monoclinic Ga2ScPO7 (space group Cm), uniaxial strain ∥ [010]: -0.75%; DFT-LDA; electron effective mass: 0.47 m_0